DFT results

Calculations on Pb2MgCdSn2Se6 (C2, no. 5) with r²SCANh yield a calculated band gap Eg of 0.81 eV.